DFT results

Within LAK on r2SCAN geometries, an O atom (bonded to 2 Ga and 2 Zn; 2.49 Å from the defect) at an O vacancy holding one H (charge -1; as H on metal; the missing O was bonded to 1 Ga and 3 Zn; nearest metals Ga at 1.7 Å, Zn at 1.9 Å, Zn at 2.1 Å, Zn at 2.3 Å and Ga at 3.5 Å) in amorphous oxide of Ga and Zn in the atomic ratio 1:2 (remark: such values missed their lab check; a learned potential made the glass; metals trap two of the electrons, and in HSE06 such forms are almost never as stable as charge +1; the sign means little, as η is near 1) is found to have a ¹⁷O C_Q of -2.04 MHz. An O atom (bonded to 1 In, 1 Ga and 1 Zn at 1.85 to 2.17 Å) in amorphous In-Ga-Zn oxide (In:Ga:Zn = 4:1:1) (defect-free, quenched sample 5) was studied in HSE06 on r2SCAN geometries (remark: such values missed their lab check; a learned potential made the glass; the sign means little, as η is near 1), where its ¹⁷O C_Q equals 4.24 MHz.